{"formula": "gas-phase ligand exchange Rh(cod)Cp + AlCl3 → Rh(cod)Cl + AlCpCl2", "case": "cod: 1,5-cyclooctadiene", "xc": "transition-state theory with Eckart tunneling on ωB97M-V//ωB97X-D3(BJ)", "remark": "not checked against measurements; in ωB97M-V at 300 °C it's limited by the products' separation, so only an upper bound; overstated, as the saddle lies below the reactants", "log₁₀ reaction probability per collision (100 °C, high-pressure limit)": -16.7, "log₁₀ reaction probability per collision (200 °C, high-pressure limit)": -12.8, "log₁₀ reaction probability per collision (300 °C, high-pressure limit)": -10.3, "log₁₀ reaction probability per collision (400 °C, high-pressure limit)": -8.5}
{"formula": "aqueous cleavage of the Si-O bond of Si(CH3)-O at a corner of the cage Si4O6, whose other corners bear H (a cluster model of a low-k organosilicate) by water", "case": "direct pathway with no adduct intermediate, in pure water, 3 extra water molecules treated explicitly", "xc": "ωB97M-V/C-PCM//B3LYP-D4", "remark": "this method missed its lab check", "Gibbs energy change ΔG for forming the prereaction complex from the separated reactants at 25 °C [kJ mol⁻¹]": 30.9, "ΔG‡ relative to separated reactants (Si-O forming, Si-O breaking, 4 H transfers, 25 °C) [kJ mol⁻¹]": 96.3, "Gibbs free energy of the product complex relative to the separated reactants at 25 °C [kJ mol⁻¹]": -44.0}
{"formula": "free-standing (111) slab of monoclinic (P21/c) HfO₂ with 2 cation layers", "case": "with 4 adsorbed H₂O per face in a 49 Å² surface unit cell", "xc": "r²SCAN+rVV10", "remark": "not checked against measurements; sensitive to the arrangement of H", "absolute electrostatic potential energy difference between the vacuum regions on either side of the slab [eV]": 0.01, "change in ionization potential relative to the bare film (from the bulk VBM, averaged over both surfaces) [eV]": -0.94}
{"formula": "H_i near the a-HfO₂/a-Al₂O₃ interface", "case": "host a-Al₂O₃, depth from interface 2: 1.4 Å, bonded neighbors: 1 O at q = +1, 2 Hf at q = -1, Fermi level: VBM of a-HfO₂, reservoir: H₂ molecules", "xc": "HSE06", "remark": "one site in one model; the H stays a proton, with its electrons on the stack's own atoms; not checked against measurements", "formation energy, charge state 0 [eV]": 1.83}
{"formula": "lithium interstitial in hydrogenated SiCN glass, 21 at.% hydrogen", "case": "ground-state site in each structural model, averaged over models", "xc": "DD-PBE0 on r²SCAN geometries", "remark": "not checked against measurements; the glass is a bond-switching model; the guest binds to a flaw of the glass in some cells; charge or spin leaves the guest in some cells", "trap level Et − Ev (+1/0) [eV]": 2.44}
{"formula": "TiN", "sg": "Fm3̄m", "case": "Ta on Ti's site at the coherent twin boundary through the cations on (111)", "xc": "PBEsol on r²SCAN geometries", "remark": "not checked against measurements", "segregation energy at the site closest to the fault plane (negative = bound) [eV]": -0.491}
{"formula": "amorphous InGaZnO4 (cooled at 270 K/ps)", "case": "O atom (bonded to 1 In and 2 Ga; 3.01 Å from the defect) at interstitial H (charge -1; as a hydroxyl; nearest metals Zn at 2.5 Å, Ga at 2.8 Å, In at 2.9 Å, Zn at 3.0 Å and Ga at 3.1 Å)", "xc": "HSE06 on r²SCAN geometries", "remark": "such values missed their lab check; a learned potential made the glass; metals trap two of the electrons, and in HSE06 such forms are almost never as stable as charge +1; includes a lasting rearrangement of the glass", "nuclear quadrupole coupling constant C_Q of ¹⁷O [MHz]": 5.27}
{"formula": "entrance-channel complex of the gas-phase TiBr₄ + HCOOH → Ti(HCOO)Br₃ + HBr protolysis", "case": "singlet state", "xc": "r²SCAN-D4//ωB97X-D3(BJ)", "remark": "not checked against measurements", "ΔH(298 K) relative to separated reactants [kJ mol⁻¹]": -35.0}
{"formula": "an extra Ag atom in amorphous Hf41Si11N48", "case": "relaxed from the largest voids, mean over sites", "xc": "r2SCAN", "remark": "not checked against measurements; a learned potential made the glass", "formation energy with μ_Ag = E(bulk Ag) [eV]": 1.08}
{"formula": "Al₇BN₈", "sg": "Cm", "case": "aluminum-site tantalum, ordered alloy, Wyckoff position 4b, coordinated by 4 N at an average distance of 1.90 Å", "xc": "DD-RSH-CAM", "nearest-neighbor Ta-N distance (charge state +2) [Å]": 1.86, "displacement of Ta from the lattice site in charge state +2 [Å]": 0.12, "nearest-neighbor Ta-N distance (charge state +1) [Å]": 1.97, "displacement of Ta from the lattice site in charge state +1 [Å]": 0.13, "nearest-neighbor Ta-N distance (charge state 0) [Å]": 1.96, "displacement of Ta from the lattice site in charge state 0 [Å]": 0.14}
{"formula": "wurtzite AlN with Zn on 25% of the cation sites and Si on 25% of the cation sites", "case": "stress-free, one quasi-random Al24Zn12Si12N48 cell", "xc": "r²SCAN+rVV10", "ECN(N)": 3.6, "mean bond length around N [Å]": 1.855}
{"formula": "ZrSi₂(011) slab", "sg": "Cmcm", "case": "outer planes as cut: Si/Zr/Si2/Zr at depths of 0.0/0.2/0.7/1.2 Å, axes: 3.7 × 14.8 × 3.7 Å", "xc": "r²SCAN+rVV10//rev-vdW-DF2", "remark": "not checked against measurements; the surface reconstructs far from this termination", "work function φ [eV]": 3.81, "experiment": "ZrSi2 (Cmcm): work function = 4.1 eV"}
{"formula": "beta-Ga₂O₃", "sg": "C2/m", "case": "migration of the Ti_Ga–V_Ga pair, path: the lowest for long-range travel along one line, charge -2", "xc": "PBEsol", "remark": "not checked against measurements", "migration barrier Em [eV]": 2.50, "migration volume (positive if pressure raises the barrier) [Å^3]": 3.7, "strain derivative of the migration barrier for biaxial strain in the (001) plane (tensile positive) [meV/%]": 18, "strain coefficient of the migration energy under uniaxial tension along [100] [meV/%]": 75}
{"formula": "densified a-SiO₂", "case": "reaction Si-O + HF → Si-F + H-O of one molecule with one Si-O bond, pristine network before the molecule arrives, at one representative 1.62 Å bond from the attacked Si in its SiO4 unit to the leaving O, which bridges 2 Si at 139°", "xc": "r²SCAN+rVV10", "remark": "the glass is a bond-switching model", "partial charge of the attacked silicon from Bader analysis [e]": 3.27, "Bader charge of the leaving oxygen [e]": -1.64}
{"formula": "SiC", "sg": "P6₃mc", "case": "recoiling Si atom, 4H structure, 0 K, supercell of 192 atoms, struck atom 4-fold coordinated by C on one of the symmetry-distinct sites, initial kinetic energy 27.1 eV, directed ≈3° from [101̄0] and 17° from the line to a bonded atom, aimed 0.5 Å wide of the C atom 1.8 Å down the path, one simulation", "xc": "r²SCAN molecular dynamics", "number of carbon vacancies remaining": 1, "number of silicon vacancies remaining": 0.00, "final count of defect atoms (interstitials + shifted atoms + antisites)": 2, "number of atoms that replaced another atom of the same element": 0.00, "final displacement of the primary knock-on atom [Å]": 0.2}
{"formula": "bare Mo(110) versus 4H-SiC(0001), with one OH on each top Si atom", "case": "initial uptake of MoCl5 after the inhibitor aniline (100 Pa; a layer with a one-molecule gap in each cell wherever it stays), precursor gas at 10 Pa", "xc": "transition-state theory on r²SCAN+rVV10 (no better than guessing on published processes)", "remark": "this method missed its lab check on sticking probabilities; first steps on ideal surfaces, not a film's selectivity; this approach missed its lab check on selectivity; uptake on Mo(110) may be too high; uptake on hydroxylated SiC may be too high", "log₁₀(r(Mo(110))/r(hydroxylated SiC)), T = 250 °C": 8.4, "log₁₀(r(Mo(110))/r(hydroxylated SiC)), T = 400 °C": 7.9, "log₁₀(r(Mo(110))/r(hydroxylated SiC)), T = 550 °C": 7.6}
{"formula": "Ge-Si bond-breaking step in wet etching of SiGe (modeled by the GeH₂(OH)-SiH₃ cluster) by liquid water", "case": "direct pathway with no adduct intermediate, in pure water, 3 extra water molecules treated explicitly", "xc": "ωB97M-V/C-PCM//B3LYP-D4", "remark": "this method missed its lab check", "Gibbs energy change ΔG for forming the prereaction complex from the separated reactants at 25 °C [kJ mol⁻¹]": 13.5, "ΔG(separated reactants → TS1) at 25 °C for Ge–Si cleavage with Ge–O formation and H transfer [kJ mol⁻¹]": 177.4, "relative free energy of the post-cleavage intermediate carrying a new group on its center (25 °C, sum of isolated reactants set to zero) [kJ mol⁻¹]": 162.9, "Gibbs free energy of the product complex relative to the separated reactants at 25 °C [kJ mol⁻¹]": -2.8}
{"formula": "gas-phase ion-pair formation e⁻ + Co(CO)(NO)(CNMe) → Co(CO)(CNMe)⁺ + NO⁻ + e⁻", "case": "CNMe: methyl isocyanide", "xc": "B2GP-PLYP-D3(BJ)//ωB97X-D3(BJ)", "remark": "not checked against measurements", "thermochemical onset at 0 K [eV]": 7.17}
{"formula": "Ti(cyclo[CCHCHCHCH])Cl3 adsorbed on Si/Ti-terminated Ti5Si3(0001)", "xc": "rev-vdW-DF2", "remark": "a bond is so stretched that an adsorbate may be little more than its pieces; the program warned about an electronic state", "net QTAIM charge on the adsorbate [e]": -1.96, "work-function difference between the surface with and without the adsorbate, one adsorbate per 1.44 nm² [eV]": -0.06, "highest-frequency harmonic mode of the adsorbate [cm^-1]": 3144}
{"formula": "HCHO* → HCO* + H* on the Al-terminated Al₃Ti(110) surface", "xc": "optB88-vdW//rev-vdW-DF2", "remark": "the same calculation in rev-vdW-DF2 missed its lab check", "activation barrier relative to the adsorbed reactant [eV]": 0.95, "Ea,app (from the gas-phase reactant) [eV]": -0.75}
{"formula": "solution-phase reaction H₂O + Si(OH)₃(NHSiH₃) → SiH₃(NH₂) + Si(OH)₄ (solvent: water)", "case": "undissociated species, c = 1 mol/L, pure H2O as implicit solvent only", "xc": "LC-ωPBE-D3(BJ)/SMD//B3LYP-D4", "remark": "checked against only a few measurements", "G(products) − G(reactants) at 25 °C [kJ mol⁻¹]": -33.6}
{"formula": "a shorted capacitor of tetragonal (P4mm) PbTiO3 (001) between Pt(001) electrodes", "case": "17 cation planes thick, ending in PbO, fcc Pt strained to fit the film, abrupt single-domain model, with Sr in place of all the outermost cations at its top interface, polarized toward the top interface, at the interface that the polarization points away from", "xc": "r²SCAN+rVV10", "remark": "not checked against measurements", "interlayer spacing between the last cation layer of the film and the first electrode layer [Å]": 2.57, "buckling Δz of the first electrode plane [Å]": 0.32, "electrode Bader charge (half nearest the interface) [e/nm²]": 0.57, "average Bader charge per O atom in the film's outermost O layer [e]": -1.10, "maximum vertical offset Δz of the film's O from its outermost cations (positive toward the electrode) [Å]": 0.38}
{"formula": "hole-induced peroxide defect (self-trapped holes, net charge +2) in amorphous In-Ga-Zn oxide of atomic ratio In:Ga:Zn = 5:1:3", "case": "average for sites at the top of the valence band", "xc": "HSE06", "remark": "a learned potential made the glass; not checked against measurements, and a related check on crystals missed", "trap depth Ec − Et (+2/0) [eV]": 1.26, "trap level Et − Ev (+2/0) [eV]": 0.84}
{"formula": "CoSi₂", "sg": "Fm3̄m", "case": "gold diffusion by exchange with a vacancy, substitutional on the Si site, paired with V_Si", "xc": "RPBE on r²SCAN geometries", "remark": "not checked against measurements; activation energies built on it missed their lab check", "migration barrier in all three dimensions [eV]": 1.25, "highest transition-state energy among the impurity hops, referenced to the ground-state impurity–vacancy complex [eV]": 1.29}
{"formula": "pre-reactive complex for gas-phase ligand exchange between Ti(CH₃)Cl₃ and AlH₃ to form TiHCl₃ and AlH₂(CH₃)", "case": "singlet state", "xc": "PW6B95-D3(BJ)//ωB97X-D3(BJ)", "remark": "not checked against measurements", "ΔH(298 K) relative to separated reactants [kJ mol⁻¹]": -86.7}
{"formula": "InHg₁₀Ba₃", "sg": "Immm", "case": "structure optimized with r2SCAN, axes chosen so that c > b > a", "xc": "LAK", "average carrier speed at the Fermi level [×10⁵ m/s]": 5.09}
{"formula": "the gas-phase reaction Al(CH3)F2 → AlF2 + CH3", "xc": "CCSD(T)//PBE0-D3(BJ)", "remark": "not checked against measurements", "enthalpy of reaction at 298 K [kJ mol⁻¹]": 353.9}
{"formula": "Ru(0001) with adsorbed cyclo-C(CH₂CH₃)CH₂CH₂CH₂CH₂CH", "xc": "optB88-vdW//rev-vdW-DF2", "remark": "the same calculation in rev-vdW-DF2 missed its lab check on binding energies", "harmonic Gibbs free energy of adsorption at 10 Pa and 200 °C [eV]": -0.15, "harmonic Gibbs free energy of adsorption at 10 Pa and 300 °C [eV]": 0.14, "harmonic Gibbs free energy of adsorption at 10 Pa and 400 °C [eV]": 0.42}
{"formula": "alpha-Al₂O₃", "case": "oxygen self-interstitial adjacent to the oxygen self-interstitial, charge +1, spin 1/2, about C1 symmetry, nucleus: Al with 5 O at 1.77 to 2.11 Å, 2.48 Å from the atom with the most spin", "xc": "HSE06", "remark": "the isotropic part lacks core polarization", "principal ²⁷Al hyperfine coupling of smallest magnitude [MHz]": -0.52, "aluminum-27 A-tensor principal value ranked second by magnitude [MHz]": -3.02, "principal ²⁷Al hyperfine coupling of largest magnitude [MHz]": -3.16}
{"formula": "InGaZnO₄ (space group R3m) doped with 1.4×10²¹ cm⁻³ H on 2.78% of the O sites", "case": "crystal with Ga and Zn in separate layers, periodic array of neutral dopants, site beside 1 Ga and 3 Zn, at the undoped r2SCAN lattice, site symmetry m, no spin-orbit coupling", "xc": "HSE06 on r²SCAN geometries", "remark": "not checked against measurements", "EF − EC (rigid-band approximation, undoped host at the same electron concentration) [eV]": 1.329, "DOS at the Fermi level in the rigid-band approximation (undoped host, same electron density) [per eV per cm³]": 2e+21}
{"formula": "Ce-doped polar orthorhombic ZrO₂ (Pca2₁) with Ce on 6.25% of cation sites", "case": "(111) layer under equibiaxial strain of 0%, one Zr₃₀Ce₂O₆₄ special quasi-random cell, domain-wall-free polarization reversal through the tetragonal phase", "xc": "r²SCAN+rVV10", "remark": "not checked against measurements", "ferroelectric switching barrier [meV per formula unit]": 34.0, "energy offset of the reversed-polarization state from the starting state, without dopant migration [meV per formula unit]": 2.7, "c-axis spontaneous polarization, half the polarization change on switching [μC cm⁻²]": 50.9, "out-of-plane spontaneous polarization [μC cm⁻²]": 29.7}
{"formula": "Cu", "sg": "Fm3̄m", "case": "B step (close-packed, with a triangular microfacet) on the (111) surface, unreconstructed, monatomic step, from vicinal (331), terrace width 5.1 Å", "xc": "r²SCAN+rVV10 on rescaled PBEsol geometries", "remark": "such dipoles came out smaller than the few measured ones", "electric dipole moment of one repeat length of step (positive for work function change ΔΦ < 0) [D]": 0.147}